formula; symmetry; case; theory; remark; result
interstitial O₂ in an amorphous In–Ga–Zn oxide with atomic ratio In:Ga:Zn = 3:1:2; -; at a site beside a void where it rests at charge 0 as a triplet O₂ molecule, with O–Zn bonds of 2.27 Å and 2.13 Å; HSE06 (relaxed in HSE06); "a learned potential made the glass; not checked against measurements, and a related check on crystals missed; one site in one model; includes a lasting rearrangement of the glass"; (1-/2-) thermodynamic transition level below the conduction band edge 0.29 eV
reaction Al(CH3CH(CH2)CH3)2(hfac)* → Al(CH3CH(CH2)CH3)(hfac)* + CH3CH(CH2)CH3* on Al/Cu-terminated θ-CuAl2(101); -; hfac: hexafluoroacetylacetonate; rev-vdW-DF2; "this method missed its lab check; the surface itself rearranges; the barrier may be far too high, as the top wasn't joined to the reactant; no saddle, as the path falls straight to the products; further bonds break past the saddle"; energy of the highest point on the proposed path relative to the adsorbed reactant 0.39 eV
Rh2Si; Pnma; off-center N on Rh's site, the 4c Rh site whose nearest neighbor is Si at 2.39 Å; RPBE; not checked against measurements; "formation energy relative to the most stable N site in the extreme Si-rich limit, where a native defect has zero formation energy 0.46 eV; formation energy relative to the most stable N site, at the midpoint of the chemical potential range 0.46 eV"
alpha-Al2O3; R-3c; Y on Al's site next to Zr on Al's site, charge -1, spin 1, about C1 symmetry, nucleus: Al with 6 O at 1.74 to 2.04 Å, 3.31 Å from the atom with the most spin; PBEsol on HSE06 geometries; -; "²⁷Al quadrupolar coupling constant -10.4 MHz; site spin magnetisation (Voronoi-cell integration) 0.006 electrons"
gallium nitride (GaN); -; gallium-site palladium, charge 0, spin 3/2, about C3v symmetry, nucleus: Ga with 4 N at 1.93 to 1.95 Å, 3.2 Å from the atom with the most spin, mean of 3 alike; hybrid DFT (HSE06); the isotropic part lacks core polarization; "gallium-69 hyperfine parameter along the principal axis of weakest coupling -6.31 MHz; gallium-69 hyperfine parameter along the principal axis of second-strongest coupling -7.97 MHz; principal value of A(⁶⁹Ga) with the greatest magnitude -9.29 MHz"
(101) face of alpha-cristobalite SiO₂ carrying 4.9 hydroxyls per square nanometre as single silanols; -; "O atom (in C4H10AlO3; bonded to H and O; donating an H bond to O) of the adsorbed product of the step O-AlEt2* + O3 → O-AlEt(CH2CH2-OOOH)* (earlier: AlEt3 monomer binds at O-H and loses Et as C2H6), surface concentration Γ = 0.61 nm⁻²"; r²SCAN+rVV10; the product may have lower forms; "O-H bond distance 0.98 Å; d_O-O 1.43 Å; H···acceptor distance of the hydrogen bond donated to O 2.01 Å; height h above the top non-H atom of the adsorbate-free slab 0.4 Å"
Ga-Zn-O in the amorphous phase (Ga:Zn at. ratio 1:5); -; "Zn atom (bonded to 4 O; to 5 O without the defect; 3.65 Å from the defect) at an O vacancy holding two H (charge 0; as two H on metals; the missing O was bonded to 1 Ga and 3 Zn; nearest metals Ga at 1.8 Å, Zn at 2.0 Å, Zn at 2.7 Å, Zn at 2.8 Å and Zn at 3.1 Å)"; DFT (r2SCAN); "such values missed their lab check; a learned potential made the glass"; "⁶⁷Zn quadrupole coupling C_Q (eQV_zz/h) 12.8 MHz; quadrupolar asymmetry parameter η_Q 0.89"
β-Si₃N₄(0001) surface with 6.0 NH₂ groups and 6.0 NH groups per nm²; -; etch step (*N)2(*NH)SiF + HF(g) + MeOH(g) → (*N)2SiF2···*NH2 + CH3OH(g) (HF adding across the Si-N back bond (to *NH), with MeOH as the proton's relay), computational cell spanning 1.50 nm² in the surface plane; RPBE//r²SCAN+rVV10; "r2SCAN+rVV10 missed its lab check on barriers; a higher saddle may lie on the way"; "activation energy from the adsorbed state 1.46 eV; transition-state energy minus the sum of the isolated reactant energies 0.88 eV; reverse barrier from the adsorbed products 0.39 eV; overall E_a (max. rise from any state to a later one, incl. desorption) 1.46 eV"